Hf2Zr2Se7Te in Pm, -0.75% uniaxial strain along [100] by r2SCAN+D3(BJ) → average volume per atom 26.0 Å^3/atom